First-principles data

Task: estimate the HSE result for a stack of amorphous HfO2 on amorphous InGaZnO4 (interface 2) (remark: one small model of the interface; this method missed its lab check).
Answer: valence band offset, VBM of amorphous InGaZnO4 minus VBM of amorphous HfO2 -0.53 eV and conduction band edge offset between amorphous InGaZnO4 and amorphous HfO2 (positive when the InGaZnO4 edge is lower) 3.46 eV

Q: What does HISS give for a stack of HfO2/SiO2 on Si(001) (model 2) (interface 4, the lower (001) face of Si against SiO2) (remark: one small model of the interface; the same calculation in HSE06 missed its lab check)?
A: The valence band edge of Si relative to that of amorphous SiO2 is 4.21 eV and the conduction band offset, EC(a-SiO2) − EC(Si) is 2.92 eV.

Q: What does HSE give for a thin-film stack with amorphous HfO2 over amorphous SiO2 (heterointerface 1) (remark: one small model of the interface; this method missed its lab check)?
A: The valence band offset, VBM of amorphous HfO2 minus VBM of amorphous SiO2 is 0.84 eV and the conduction band edge offset between amorphous HfO2 and amorphous SiO2 (positive when the HfO2 edge is lower) is 1.08 eV.

Q: What does r²SCAN give for a Si(001) substrate with a SiO2 interfacial layer (IL) under ZrO2 (interface 4, the lower (001) face of Si against SiO2) (remark: one small model of the interface; the same calculation in HSE06 missed its lab check)?
A: The valence band edge of Si relative to that of amorphous SiO2 is 3.18 eV and the conduction band offset, EC(a-SiO2) − EC(Si) is 2.43 eV.

Task: estimate the HSE06 on r2SCAN+rVV10 geometries result for a monolayer of BN atop a polar In2Te3 monolayer isostructural with α-In2Se3 (√3×√3 on 1×1 cells, rotated by 30°, the polar layer strained to fit, the polar layer's dipole away from BN, which lies on its sixfold side) (remark: not checked against measurements).
Answer: VBO (BN − polar layer) -0.843 eV, E_VBM(BN) − E_vac(below the polar layer) -5.790 eV, CBO (BN CBM minus polar-layer CBM) 3.974 eV and ECB of BN on the vacuum scale (zero in the vacuum beneath the polar layer) 0.331 eV

Q: What does r²SCAN give for a thin-film stack with amorphous Al2O3 over amorphous InGaZn4O7 (heterointerface 1) (remark: one small model of the interface; the same calculation in HSE06 missed its lab check)?
A: The valence band offset, VBM of amorphous InGaZn4O7 minus VBM of amorphous Al2O3 is -0.10 eV and the conduction band edge offset between amorphous InGaZn4O7 and amorphous Al2O3 (positive when the InGaZn4O7 edge is lower) is 3.15 eV.

Q: What does HISS give for a stack of SiO2 on Si(001) (model 4) (interface 2) (remark: one small model of the interface; the same calculation in HSE06 missed its lab check)?
A: The valence band edge of Si relative to that of amorphous SiO2 is 4.46 eV and the conduction band offset, EC(a-SiO2) − EC(Si) is 2.67 eV.

Task: estimate the HSE result for a stack of pseudomorphic In0.5Ga0.5As on InP(001) (interface 1) (remark: the alloy is an ordered stand-in; this method missed its lab check).
Answer: valence band offset (VBM of In0.5Ga0.5As less that of InP) 0.46 eV

Q: What does r²SCAN give for a stack of SiO2 on the polar faces of 4H-SiC (model 4) (interface 2, the C face, (000-1), of 4H-SiC against SiO2) (remark: one small model of the interface; the same calculation in HSE06 missed its lab check)?
A: The valence band offset (VBM of 4H-SiC less that of amorphous SiO2) is 2.03 eV and the conduction band offset (CBM of amorphous SiO2 less that of 4H-SiC) is 1.72 eV.

Task: estimate the HSE result for the Si(001)/Si2N2O interface structure (heterointerface 1) (remark: one small model of the interface; this method missed its lab check).
Answer: valence band edge of Si relative to that of amorphous Si2N2O 1.50 eV and conduction band offset, EC(a-Si2N2O) − EC(Si) 2.38 eV

Task: estimate the HSE result for the Ge(111)/GeO2 interface structure (heterointerface 2) (remark: one small model of the interface; this method missed its lab check).
Answer: valence band edge of Ge relative to that of amorphous GeO2 3.52 eV and conduction band offset, EC(a-GeO2) − EC(Ge) 1.00 eV

Q: What does HSE give for a thin-film stack with amorphous Al2O3 over amorphous SiO2 (heterointerface 1) (remark: one small model of the interface; this method missed its lab check)?
A: The valence band offset, VBM of amorphous Al2O3 minus VBM of amorphous SiO2 is 0.52 eV and the conduction band edge offset between amorphous Al2O3 and amorphous SiO2 (positive when the Al2O3 edge is lower) is 1.51 eV.

Task: estimate the rev-vdW-DF2 result for a monolayer of WSe2 atop a polar Ga2Se3 monolayer isostructural with α-In2Se3 (commensurate 2×2/√3×√3 heterobilayer, twist angle 30°, strain applied to the polar layer, whose dipole points at WSe2 on its 4-fold coordinated face) (remark: not checked against measurements).
Answer: VBO (WSe2 − polar layer) -0.211 eV and E_VBM(WSe2) − E_vac(below the polar layer) -6.389 eV

Q: What does r²SCAN give for a stack of HfO2/SiO2 on Si0.75Ge0.25(001) strained to Si (interface 1, the upper (001) face of Si0.75Ge0.25 against SiO2) (remark: one small model of the interface; the alloy is an ordered stand-in; the same calculation in HSE06 missed its lab check)?
A: The hole barrier from Si0.75Ge0.25 into amorphous SiO2 (VBM of Si0.75Ge0.25 minus VBM of amorphous SiO2) is 3.60 eV and the conduction band step going from Si0.75Ge0.25 up to amorphous SiO2 is 2.19 eV.

Q: What does r²SCAN give for a thin-film stack with amorphous HfO2 over amorphous InGaZn4O7 (heterointerface 2) (remark: one small model of the interface; the same calculation in HSE06 missed its lab check)?
A: The valence band offset, VBM of amorphous InGaZn4O7 minus VBM of amorphous HfO2 is 0.13 eV and the conduction band edge offset between amorphous InGaZn4O7 and amorphous HfO2 (positive when the InGaZn4O7 edge is lower) is 2.99 eV.

Q: What does r2SCAN+rVV10 give for ML MoS2 atop polar ML CuGaP2Se6 (2×2 on 1×1 supercell, polar layer strained to match, polarization pointing away from MoS2, which sits on the Cu-free side) (remark: not checked against measurements)?
A: The VBO (MoS2 − polar layer) is -0.065 eV, the E_VBM(MoS2) − E_vac(below the polar layer) is -5.683 eV, the CBO (MoS2 CBM minus polar-layer CBM) is 0.409 eV and the ECB of MoS2 on the vacuum scale (zero in the vacuum beneath the polar layer) is -3.957 eV.